ErGa$_{2}$Pt$_{5}$(001) surface (I4/mmm); RPBE (remark: on (001), nearest to Ga); RPBE energy of CO$_{2}$ fragments coadsorbed on neighboring sites: 2.22 eV